DFT results

Formula & Case & Theory & Remark & IR band intensity per simulation cell (electric field along the surface normal) [km/mol] \\
\hline
amorphous SiO2 surface with 4.1 OH groups per nm² & band of the Si-O stretch of OH bonded to Si (mixed with the bend of OH bonded to Si; motion of the slab's own bonds; the higher in wavenumber of 2 such; one mode per cell) at the reacting site before the step O-H* + SiMe2(NMe2)2 → O-SiMe(NMe2)2* + CH4, 1.5 nm² cell & r²SCAN+rVV10 & not checked against measurements; one small patch, and a learned potential made the glass & 1.9 \\